First-principles data

Calculations on InP (F-43m) with Sn on 1.56% of the In sites (3.1×10²⁰ cm⁻³) (periodic array of neutral dopants, at the undoped r2SCAN+rVV10 lattice, no spin-orbit coupling) with DFT (r2SCAN) (remark: not checked against measurements; the band is ill-defined at some k-points) yield a doped-to-undoped band velocity ratio at the Fermi surface, corrected for supercell band folding of 1.03, a retained spectral weight (unfolded band, Fermi surface) of 95 %, a projection of the band onto Sn atoms at the Fermi surface of 6.2 % and a percentage contribution of the replaced atom to the undoped band at the Fermi level of 1.0 %.

With TASK on r2SCAN geometries, we obtain for Si3Ge:Sb (P-4m2, [Sb] = 7.5×10²⁰ cm⁻³, 6.25% of Ge sites) (ordered alloy, periodic array of neutral dopants, at the undoped r2SCAN lattice, no spin-orbit coupling) (remark: not checked against measurements) a doped-to-undoped band velocity ratio at the Fermi surface, corrected for supercell band folding of 1, a retained spectral weight (unfolded band, Fermi surface) of 98 %, a projection of the band onto Sb atoms at the Fermi surface of 4.2 % and a percentage contribution of the replaced atom to the undoped band at the Fermi level of 1.6 %.

With DFT (r2SCAN), we obtain for Si-site-doped SiGe (F-43m) with 3.7×10²⁰ B atoms per cm³ (1.56% of that sublattice) (ordered alloy, periodic array of neutral dopants, at the undoped r2SCAN lattice, no spin-orbit coupling) (remark: not checked against measurements) a doped-to-undoped band velocity ratio at the Fermi surface, corrected for supercell band folding of 1, a retained spectral weight (unfolded band, Fermi surface) of 99 %, a projection of the band onto B atoms at the Fermi surface of 1.0 % and a percentage contribution of the replaced atom to the undoped band at the Fermi level of 0.6 %.

Calculations on P-site-doped InP (F-43m) with 6.1×10²⁰ Te atoms per cm³ (3.12% of that sublattice) (periodic array of neutral dopants, at the undoped r2SCAN+rVV10 lattice, no spin-orbit coupling) with HSE06 on r2SCAN geometries (remark: not checked against measurements) yield a doped-to-undoped band velocity ratio at the Fermi surface, corrected for supercell band folding of 1.01, a retained spectral weight (unfolded band, Fermi surface) of 99 %, a projection of the band onto Te atoms at the Fermi surface of 1.9 % and a percentage contribution of the replaced atom to the undoped band at the Fermi level of 1.3 %.

With TASK on r2SCAN geometries, we obtain for Sc-doped InAs (F-43m, 6.25% of In sites substituted, 1.1×10²¹ cm⁻³) (periodic array of neutral dopants, at the undoped r2SCAN+rVV10 lattice, no spin-orbit coupling) (remark: not checked against measurements) a zone-folding-corrected conduction-band group velocity relative to the undoped band's, at the Fermi level that one electron per dopant would give of 0.88, a spectral weight of the unfolded conduction band at the level corresponding to one electron per dopant of 66 %, a Sc contribution to the conduction band at the energy reached by filling it with one electron per dopant of 17 % and a contribution of the replaced host atom to the conduction band before doping, at the Fermi level for one electron per dopant of 3.2 %.

Calculations on zirconium-doped β-Ga2O3 (C2/m) at a doping level of 6.3×10²⁰ cm⁻³ (1.67% of the gallium sites) (periodic array of neutral dopants, site beside 6 O, at the undoped r2SCAN lattice, no spin-orbit coupling) with TASK on r2SCAN geometries (remark: not checked against measurements) yield a doped-to-undoped band velocity ratio at the Fermi surface, corrected for supercell band folding of 0.99, a retained spectral weight (unfolded band, Fermi surface) of 98 %, a projection of the band onto Zr atoms at the Fermi surface of 0.6 % and a percentage contribution of the replaced atom to the undoped band at the Fermi level of 0.9 %.

With LAK on r2SCAN geometries, we obtain for Sb-substituted 4H-SiC (P63mc, dopant concentration 7.6×10²⁰ cm⁻³, 1.56% of Si positions) (periodic array of neutral dopants, site beside 4 C (hexagonal), at the undoped r2SCAN lattice, site symmetry 3m, no spin-orbit coupling) (remark: not checked against measurements; another form is close in energy, and other methods may prefer it) a doped-to-undoped band velocity ratio at the Fermi surface, corrected for supercell band folding of 0.99, a retained spectral weight (unfolded band, Fermi surface) of 98 %, a projection of the band onto Sb atoms at the Fermi surface of 7.9 % and a percentage contribution of the replaced atom to the undoped band at the Fermi level of 1.2 %.

Calculations on Ge-site P-doped Si3Ge (P-4m2, P/(P+Ge) = 2.08%, N_P = 2.5×10²⁰ cm⁻³) (ordered alloy, periodic array of neutral dopants, at the undoped r2SCAN lattice, no spin-orbit coupling) with TASK on r2SCAN geometries (remark: not checked against measurements) yield a doped-to-undoped band velocity ratio at the Fermi surface, corrected for supercell band folding of 0.99, a retained spectral weight (unfolded band, Fermi surface) of 97 %, a projection of the band onto P atoms at the Fermi surface of 2.4 % and a percentage contribution of the replaced atom to the undoped band at the Fermi level of 0.9 %.

Calculations on WSe2 (2H polytype, P63/mmc) containing 6.7×10²⁰ As atoms per cm³ on 2.08% of its Se lattice sites (bulk layered crystal, periodic array of neutral dopants, at the undoped r2SCAN+rVV10 lattice, no spin-orbit coupling) with TASK on r2SCAN+rVV10 geometries (remark: not checked against measurements) yield a doped-to-undoped band velocity ratio at the Fermi surface, corrected for supercell band folding of 0.97, a retained spectral weight (unfolded band, Fermi surface) of 82 %, a projection of the band onto As atoms at the Fermi surface of 3.6 % and a percentage contribution of the replaced atom to the undoped band at the Fermi level of 0.5 %.

With TASK on r2SCAN geometries, we obtain for SiGe (F-43m) with In on 1.56% of the Ge sites (3.7×10²⁰ cm⁻³) (ordered alloy, periodic array of neutral dopants, at the undoped r2SCAN lattice, no spin-orbit coupling) (remark: not checked against measurements) a doped-to-undoped band velocity ratio at the Fermi surface, corrected for supercell band folding of 0.94, a retained spectral weight (unfolded band, Fermi surface) of 84 %, a projection of the band onto In atoms at the Fermi surface of 5.4 % and a percentage contribution of the replaced atom to the undoped band at the Fermi level of 1.0 %.

With DFT (r2SCAN), we obtain for As-site-doped GaAs (F-43m) with 8.1×10²⁰ Te atoms per cm³ (3.7% of that sublattice) (periodic array of neutral dopants, at the undoped r2SCAN lattice, no spin-orbit coupling) (remark: not checked against measurements) a doped-to-undoped band velocity ratio at the Fermi surface, corrected for supercell band folding of 1, a retained spectral weight (unfolded band, Fermi surface) of 98 %, a projection of the band onto Te atoms at the Fermi surface of 2.7 % and a percentage contribution of the replaced atom to the undoped band at the Fermi level of 1.4 %.

Calculations on Ge-site-doped SiGe (F-43m) with 2.2×10²⁰ Al atoms per cm³ (0.926% of that sublattice) (ordered alloy, periodic array of neutral dopants, at the undoped r2SCAN lattice, no spin-orbit coupling) with TASK on r2SCAN geometries (remark: not checked against measurements) yield a doped-to-undoped band velocity ratio at the Fermi surface, corrected for supercell band folding of 0.98, a retained spectral weight (unfolded band, Fermi surface) of 95 %, a projection of the band onto Al atoms at the Fermi surface of 1.0 % and a percentage contribution of the replaced atom to the undoped band at the Fermi level of 0.6 %.

Calculations on ZnO (P63mc) with S on 2.78% of the O sites (1.2×10²¹ cm⁻³) (periodic array of neutral dopants, at the undoped r2SCAN lattice, no spin-orbit coupling) with LAK on r2SCAN geometries (remark: not checked against measurements) yield a zone-folding-corrected conduction-band group velocity relative to the undoped band's, at the Fermi level that one electron per dopant would give of 1, a spectral weight of the unfolded conduction band at the level corresponding to one electron per dopant of 97 %, a S contribution to the conduction band at the energy reached by filling it with one electron per dopant of 1.5 % and a contribution of the replaced host atom to the conduction band before doping, at the Fermi level for one electron per dopant of 1.5 %.

With HSE06 on r2SCAN geometries, we obtain for hexagonal SiC (4H, P6₃mc) with 1.0×10²¹ Sn atoms/cm³ occupying 2.08% of the C positions (periodic array of neutral dopants, site beside 4 Si (hexagonal), at the undoped r2SCAN lattice, site symmetry 3m, no spin-orbit coupling) (remark: not checked against measurements; another form is close in energy, and other methods may prefer it) a zone-folding-corrected conduction-band group velocity relative to the undoped band's, at the Fermi level that one electron per dopant would give of 0.96, a spectral weight of the unfolded conduction band at the level corresponding to one electron per dopant of 93 %, a Sn contribution to the conduction band at the energy reached by filling it with one electron per dopant of 3.8 % and a contribution of the replaced host atom to the conduction band before doping, at the Fermi level for one electron per dopant of 0.4 %.

With HSE06 on r2SCAN geometries, we obtain for P-site-doped InP (F-43m) with 7.3×10²⁰ Se atoms per cm³ (3.7% of that sublattice) (periodic array of neutral dopants, at the undoped r2SCAN+rVV10 lattice, no spin-orbit coupling) (remark: not checked against measurements) a doped-to-undoped band velocity ratio at the Fermi surface, corrected for supercell band folding of 0.99, a retained spectral weight (unfolded band, Fermi surface) of 96 %, a projection of the band onto Se atoms at the Fermi surface of 4.0 % and a percentage contribution of the replaced atom to the undoped band at the Fermi level of 1.5 %.

With DFT (r2SCAN), we obtain for Ti-doped InGaZnO4 (R3m, 25% of In sites substituted, 3.1×10²¹ cm⁻³) (crystal with Ga and Zn in separate layers, periodic array of neutral dopants, at the undoped r2SCAN lattice, no spin-orbit coupling) (remark: not checked against measurements; dopant states pin the Fermi level, so the carrier count is an estimate) a band velocity relative to the undoped band's (corrected for the array's band folding, conduction band, at the level that 0.5 electrons per dopant would reach) of 0.90, a spectral weight kept by the unfolded band (conduction band, at the level that 0.5 electrons per dopant would reach) of 89 %, a share of the band on Ti (conduction band, at the level that 0.5 electrons per dopant would reach) of 5.7 % and a share of the band on the replaced atom before doping (conduction band, at the level that 0.5 electrons per dopant would reach) of 6.2 %.